Computed values

crystal; symmetry; system; functional; result
PtTe2; P-3m1; Cd substituting for Pt, 1 in 9; DFT-r2SCAN; "a-axis lattice constant 4.073 angstrom; c 5.592 angstrom; ⟨d⟩ from the doped site to its 6 NNs 2.900 angstrom; volume change per atom 2.408 %"
Pt3Se4Te2; R3; S substituting for Te (site 2 of 2), 1 in 8; r2SCAN+D3(BJ); substitution energy E_sub -0.02 eV
Rh3NiAl4; P4/mmm; neutral Rh-on-Al antisite (8-fold site), 32-atom cell; DFT-HSE06; density of states N(E) averaged over approximately E_F ± 0.4 eV 0.321 states/eV per atom
Al₂Mg₂S₂Se₃; -; 2D sheet; DFT (LDA); E_vac − E_VBM 4.94 eV